First-principles data

## ThSb (thorium monoantimonide) (Fm$\bar{3}$m)
r2SCAN+rVV10 results
magnetization M: 0.00 μB per atom

## La$_{2}$Fe$_{13}$Si$_{4}$ (C2/m)
DFT (PBE) results
magnetization M: 1.35 μB per atom